Crystal & Symmetry & Case & Method & Remark & Result & experimental value \\
\hline
GaS2 & P21/c & - & r2SCAN+rVV10 & - & average volume per atom 23.4 Å³/atom & - \\
V$_2$Ti$_2$CrS$_6$ & R-3, #148 & - & r2SCAN & - & bulk elastic modulus 93 GPa & - \\
GaAuSiO$_5$ & Pmma, #51 & - & r2SCAN+rVV10 & - & net spin moment 0.00 μB/atom & - \\
Cu$_2$GeO$_4$ & C2/m, #12 & transition: Néel & HSE06 fit to orders & - & mean-field T_N from exchange constants fitted to magnetic orderings in HSE06 299 K; θ$_{CW}$ (HSE06, fit to magnetic configurations) -339 K & Cu2GeO4 (spinel, I41/amd): Curie-Weiss temperature = -89 K \\
Cd$_3$Cu$_7$Ni$_5$Sc$_3$ & Amm2, #38 & - & r2SCAN+rVV10 & - & net spin moment 0.00 μB/atom & - \\
Zn2AuInO4 & P63/mmc & (11-21) surface & r2SCAN & may be polar & γ$_{surf}$ 1.20 J/m2 & - \\
Fe$_{16}$Nb$_{15}$Sb$_{16}$ & I-43m, #217 & - & PBEsol & - & D$_{calc}$ 8.63 g cm⁻³; decomposition energy (negative if stable) 52 meV per atom; density of states at the Fermi level 0.25 per eV per atom & - \\
Sn$_2$ZnAu$_2$Cu$_2$Ni$_2$Ba & Immm, #71 & - & r2SCAN & - & net spin moment 0.00 μB/atom & - \\
ScY$_2$N$_3$ & Pnma, #62 & - & r2SCAN & - & D$_{calc}$ 5.33 g cm⁻³; crystal binding energy relative to isolated atoms 6.27 eV per atom & - \\
Ti$_3$GaO$_6$ & P-1, #2 & - & r2SCAN+U & - & D$_{calc}$ 4.46 g cm⁻³; decomposition energy (negative if stable) 74 meV per atom; density of states at the Fermi level 0.10 per eV per atom & - \\
Co2IrSn & P-3 & - & r2SCAN & the magnetic order is undecided & highest magnetic moment on any atom 1.93 Bohr magnetons; net magnetization 0.72 T; magnitude of the spin polarisation P at the Fermi energy 32 %; energy of the lowest non-ferromagnetic order relative to the ferromagnetic state 0.0 meV per magnetic atom & - \\
Co$_2$O$_5$P & P4$_1$22, #91 & - & r2SCAN+U & - & formation energy -1.82 eV per atom & - \\
AlFe$_2$Li$_5$O$_8$ & C2, #5 & - & r2SCAN+U & - & average volume per atom 8.2 Å³/atom & - \\
Sc$_4$FeMn$_3$Cu$_4$Lu$_4$O$_{20}$ & Cm, #8 & - & r2SCAN+U & - & net spin moment 0.00 μB/atom & - \\
InFeCa & I4/mmm, #139 & - & r2SCAN & the magnetic order is undecided & highest magnetic moment on any atom 2.96 Bohr magnetons; net magnetization 0.44 T; magnitude of the spin polarisation P at the Fermi energy 29 %; energy of the lowest non-ferromagnetic order relative to the ferromagnetic state 0.0 meV per magnetic atom & - \\
Sc$_2$Ni$_2$O$_5$ & P-1, #2 & - & r2SCAN+U & - & average volume per atom 10.1 Å³/atom & - \\